{"compound": "Cu2Co3RuTi6", "space_group": "P4mm, tetragonal", "system": "Ag-for-Ru substitution, 1 in 4", "method": "GGA-PBEsol", "energy of substitution [eV]": 2.12}
{"compound": "Ga2TeS", "space_group": "P-3m1, trigonal", "system": "two-dimensional (2D) nanosheet, 4 layers", "method": "rev-vdW-DF2", "conduction band minimum below the vacuum level [eV]": 4.94}
{"compound": "ReGaSi", "space_group": "P4/nmm", "system": "(110) surface, 9.0 Å film", "method": "WC", "remark": "doubtful", "vacuum work function [eV]": 4.49}
{"compound": "PdFeYSi2", "space_group": "I-4m2, tetragonal", "method": "HSE", "remark": "doubtful: it includes the strain energy of another functional's geometry", "enthalpy of formation [eV atom⁻¹]": -0.63}